Task: estimate the PET-OMAD-S (machine-learned potential) result for cubic Li1 Mg1 Pt1 Sn1 (No. 216).
Answer: shear modulus (Hill average) 39.11 GPa, Young's modulus (Hill average) 102.5 GPa, elastic constant C11 110.9 GPa, elastic constant C12 80.32 GPa, elastic constant C44 71.85 GPa and Poisson's ratio (Hill average) 0.311

Q: What does optB88-vdW give for tetragonal Ge1 Si7 Ta2 W2 (No. 107)?
A: The density of states within about 0.4 eV of the Fermi level is 0.241 states/eV per atom.

Task: estimate the DFT-HSE06 result for cubic Ca1 In4 O8 Sr1 (No. 216) (at the lattice parameters of SrCaSc<sub>4</sub>O<sub>8</sub>).
Answer: computed smallest direct gap 3.833 eV

Task: estimate the DFT-PBEsol result for hexagonal Cu1 La3 Se7 Sn1 (No. 173) (-1.5% strain applied along the [11-20] axis).
Answer: lowest optical phonon at the zone centre (negative if imaginary) 39.63 cm⁻¹

Q: What does LMBJ give for Cd4HgS4Se (R3m)?
A: The hole mass (harmonic mean over directions) is 0.454 m_e.

Q: What does DFT-r2SCAN give for rhombohedral Ge1 Pt2 Si1 Ti2 (No. 160) (-0.75% strain applied along the [0001] axis)?
A: The volume is 17.1 Å³/atom.

Q: What does PET-OMAD-S (machine-learned potential) give for tetragonal In1 Mg2 Y3 (No. 123) (remark: without LO-TO splitting)?
A: The highest zone-center phonon frequency is 220 cm-1.

Task: estimate the PBEsol+DMFT result for cubic Li1 Pb1 Rh1 Ti1 (No. 216) (+1% strain along [001], no Poisson relaxation).
Answer: largest lasting moment of a d shell in the paramagnet 0.028 μB and largest instantaneous moment of a d shell 1.643 μB